Calculated properties

Formula; System; Theory; Remark; Segregation energy from a substitutional site in bulk CoSi2 (negative if bound) [eV]
Si-site Ag at the Σ11 symmetric tilt grain boundary with (113) boundary plane and [1-10] tilt axis in fluorite CoSi2; substituting on the most compressed Si site, one solute atom per 0.94 nm²; r²SCAN; not checked against measurements; -0.82